r²SCAN shifted to the HSE06 gap gives Mg2HfZrN4 [P2/m] a refractive index at long wavelengths of 2.65, an electronic permittivity of 7.00, a refractive index at 589 nm of 2.83, a birefringence at long wavelengths of 0.210, a birefringence at 589 nm of 0.249 and an onset of direct absorption at 1 per μm of 3.18 eV. r²SCAN+rVV10 shifted to the HSE06 gap gives C21H14N2O [P21] a refractive index at long wavelengths of 1.91, an electronic permittivity of 3.67, a refractive index at 589 nm of 2.02, a birefringence at long wavelengths of 0.276, a birefringence at 589 nm of 0.319 and a Abbe number of 11. r²SCAN+rVV10 shifted to the HSE06 gap predicts that K2NaScBr6 [P2_1/c] has a refractive index at long wavelengths of 1.78, an electronic permittivity of 3.17, a refractive index at 589 nm of 1.82, a birefringence at long wavelengths of 0.005, a birefringence at 589 nm of 0.006 and a Abbe number of 26. r²SCAN+rVV10 shifted to the HSE06 gap gives ordered Mg0.5Hg0.5Br2 [R-3m] a refractive index at long wavelengths of 2.03, an electronic permittivity of 4.12, a refractive index at 589 nm of 2.10, a birefringence at long wavelengths of 0.017, a birefringence at 589 nm of 0.019 and a Abbe number of 19. r²SCAN shifted to the HSE06 gap + spin-orbit coupling gives Cs6U5O12(AsO4)4 [P-1] a refractive index at long wavelengths of 1.76, an electronic permittivity of 3.09, a refractive index at 589 nm of 1.79, a birefringence at long wavelengths of 0.078, a birefringence at 589 nm of 0.065 and a Abbe number of 32. r²SCAN shifted to the HSE06 gap gives Ba2SrIn2O6 [I4/mmm] a refractive index at long wavelengths of 1.97, an electronic permittivity of 3.88, a refractive index at 589 nm of 2.04, a birefringence at long wavelengths of 0.032, a birefringence at 589 nm of 0.042 and an onset of direct absorption at 1 per μm of 3.05 eV. r²SCAN shifted to the HSE06 gap predicts that pentalithium gallate (Li5GaO4) [Pbca] has a refractive index at long wavelengths of 1.66, an electronic permittivity of 2.75, a refractive index at 589 nm of 1.68, a birefringence at long wavelengths of 0.015, a birefringence at 589 nm of 0.016 and a Abbe number of 46. r²SCAN+rVV10 shifted to the HSE06 gap predicts that Cs2ZnPH [P2_1/m] has a refractive index at long wavelengths of 2.28, an electronic permittivity of 5.21, a refractive index at 589 nm of 2.61, a birefringence at long wavelengths of 0.353, a birefringence at 589 nm of 0.712 and an onset of direct absorption at 1 per μm of 2.30 eV. r²SCAN+U shifted to the HSE06 gap gives epsilon-iron(III) oxide-hydroxide a refractive index at long wavelengths of 2.15, an electronic permittivity of 4.60, a refractive index at 589 nm of 2.25, a birefringence at long wavelengths of 0.081, a birefringence at 589 nm of 0.106 and a Abbe number of 14. When FeO(OH) (goethite, Pnma) is measured, the refractive index is 2.4 (at 589 nm) and the size of the birefringence is 0.14 (at 589 nm, gamma minus alpha). r²SCAN+U shifted to the HSE06 gap predicts that Ce2NCl3 [Ibam] has a refractive index at long wavelengths of 1.95, an electronic permittivity of 3.82, a refractive index at 589 nm of 1.99, a birefringence at long wavelengths of 0.034, a birefringence at 589 nm of 0.038 and a Abbe number of 34. r²SCAN shifted to the HSE06 gap predicts that InCrO4F [C2/m] has a refractive index at long wavelengths of 1.92, an electronic permittivity of 3.69, a refractive index at 589 nm of 2.00, a birefringence at long wavelengths of 0.058, a birefringence at 589 nm of 0.071 and a Abbe number of 16. r²SCAN+U shifted to the HSE06 gap gives FeSb3(PO4)6 [R3] a refractive index at long wavelengths of 1.66, an electronic permittivity of 2.75, a refractive index at 589 nm of 1.68, a birefringence at long wavelengths of 0.011, a birefringence at 589 nm of 0.013 and a Abbe number of 46.